Computed values

We ran PBEsol on HSE06 geometries on N on O's site next to Si on Hf's site in HfO2 (Pca21) (charge 0, spin 1/2, on the O site with 3 Hf at a mean 2.10 Å, about C1 symmetry, nucleus: N with 1 Si at 1.83 Å and 2 Hf at 2.24 to 2.29 Å, part of the defect and with the most spin) (remark: this charge is never the stable one; the electron may be partly the host's own) and found that its ¹⁴N isotropic hyperfine coupling constant is 19.8 MHz, its ¹⁴N anisotropic hyperfine constant b (A∥ = a + 2b) is 34.8 MHz, its e²Qq/h (¹⁴N) is 4.44 MHz and its spin density integrated over the atom's Voronoi cell is 0.765 electrons.